Calculated properties

Compound; Space group; System; Functional; Result
ScPd4Ga2Al; R-3m, No. 166; (10-10)-oriented surface, 3.8 Å slab; hybrid DFT (HSE06); work function φ 3.88 eV
Hf2ZrRhAu2Al3; Amm2, No. 38; neutral Hf_Al (site 2 of 2), 36 atoms per supercell; hybrid DFT (HSE06); D(E) averaged from about 0.4 eV below to about 0.4 eV above E_F 0.358 states/eV per atom
Sc6InAlN8; Cm, No. 8; neutral V_Sc (site 5 of 6), 32 atoms per supercell, pure elements as reference; PET-OMat-S (machine-learned potential); formation enthalpy 9.00 eV
MgCd2ZnS4; I-4, No. 82; neutral Zn_Mg, 32 atoms per supercell; N12; "calculated maximum gap around the Fermi energy 2.060 eV; calculated E_LUMO − E_HOMO 2.060 eV"